Within r²SCAN+rVV10, cubic beryllium carbide (Fm-3m) is found to have a density of 2.48 g/cm³, an energy above competing phases of -297 meV/atom and a cohesive energy of 5.46 eV/atom. Measurements on it find a density of 2.4 g/cm³ and a cohesive energy of 5.12 eV per atom (cubic, atomization energy from thermochemical data at 298 K).
Within r²SCAN, behierite (tantalum borate) is found to have a density of 8.00 g/cm³, an energy above competing phases of -68 meV/atom and a cohesive energy of 7.18 eV/atom. In experiments on it, the density is 7.86 g/cm³ (behierite).